DFT results

| compound | symmetry | case | theory | result |
|---|---|---|---|---|
| As1 Cu1 K2 | Cmcm, No. 63 | free holes | HSE06 with spin–orbit coupling | thermoelectric power (TEP) at 300 K with doping of 1e+18 per cubic centimetre 592 μV K⁻¹; thermoelectric power (TEP) at 300 K with doping of 1e+19 per cubic centimetre 395 μV K⁻¹; thermoelectric power (TEP) at 300 K with doping of 1e+20 per cubic centimetre 214 μV K⁻¹; thermoelectric power (TEP) at 300 K with doping of 1e+21 per cubic centimetre 101 μV K⁻¹ |
| WC-type NbN | - | free holes | HSE06 with spin–orbit coupling | thermoelectric power (TEP) at 300 K with doping of 1e+18 per cubic centimetre 6 μV K⁻¹; thermoelectric power (TEP) at 300 K with doping of 1e+19 per cubic centimetre 8 μV K⁻¹; thermoelectric power (TEP) at 300 K with doping of 1e+20 per cubic centimetre 23 μV K⁻¹; thermoelectric power (TEP) at 300 K with doping of 1e+21 per cubic centimetre 37 μV K⁻¹ |
| BaAl2(P2O7)2 | P-1 | holes | HSE06 with spin–orbit coupling | thermoelectric power (TEP) at 300 K with doping of 1e+18 per cubic centimetre 724 μV K⁻¹; thermoelectric power (TEP) at 300 K with doping of 1e+19 per cubic centimetre 526 μV K⁻¹; thermoelectric power (TEP) at 300 K with doping of 1e+20 per cubic centimetre 328 μV K⁻¹; thermoelectric power (TEP) at 300 K with doping of 1e+21 per cubic centimetre 135 μV K⁻¹ |
| MgGa2Se2S2 | R-3m | electrons | HSE06 with spin–orbit coupling | thermoelectric power (TEP) at 300 K with doping of 1e+18 per cubic centimetre -277 μV K⁻¹; thermoelectric power (TEP) at 300 K with doping of 1e+19 per cubic centimetre -110 μV K⁻¹; thermoelectric power (TEP) at 300 K with doping of 1e+20 per cubic centimetre -32 μV K⁻¹ |
| Cd1 Hg2 Te3 | Cc, No. 9 | n-type carriers | HSE06 with spin–orbit coupling | thermoelectric power (TEP) at 300 K with doping of 1e+18 per cubic centimetre -89 μV K⁻¹; thermoelectric power (TEP) at 300 K with doping of 1e+19 per cubic centimetre -35 μV K⁻¹ |
| AgCu2TaS4 | P-42m | holes | r2SCAN with spin–orbit coupling | thermoelectric power (TEP) at 300 K with doping of 1e+18 per cubic centimetre 552 μV K⁻¹; thermoelectric power (TEP) at 300 K with doping of 1e+19 per cubic centimetre 357 μV K⁻¹; thermoelectric power (TEP) at 300 K with doping of 1e+20 per cubic centimetre 183 μV K⁻¹; thermoelectric power (TEP) at 300 K with doping of 1e+21 per cubic centimetre 69 μV K⁻¹ |
| matsubaraite (Sr$_{4}$Ti$_{5}$Si$_{4}$O$_{22}$) | C2/m, No. 12 | n-type carriers | r2SCAN with spin–orbit coupling | thermoelectric power (TEP) at 300 K with doping of 1e+18 per cubic centimetre -526 μV K⁻¹; thermoelectric power (TEP) at 300 K with doping of 1e+19 per cubic centimetre -328 μV K⁻¹; thermoelectric power (TEP) at 300 K with doping of 1e+20 per cubic centimetre -133 μV K⁻¹; thermoelectric power (TEP) at 300 K with doping of 1e+21 per cubic centimetre -17 μV K⁻¹ |
| wollastonite (CaSiO$_{3}$) | P$\bar{1}$, No. 2 | n-type carriers | r2SCAN with spin–orbit coupling | thermoelectric power (TEP) at 300 K with doping of 1e+18 per cubic centimetre -404 μV K⁻¹; thermoelectric power (TEP) at 300 K with doping of 1e+19 per cubic centimetre -213 μV K⁻¹; thermoelectric power (TEP) at 300 K with doping of 1e+20 per cubic centimetre -68 μV K⁻¹ |